Simulation summary

monoclinic thallium gallium chloride (TlGaCl₆) (No. 5) by rev-vdW-DF2 (remark: doubtful) → hole mass (harmonic mean over directions) 2.496 m_e
hexagonal intermetallic RbPbBi (No. 186) by DFT-r2SCAN → hole mass (harmonic mean over directions) 0.257 m_e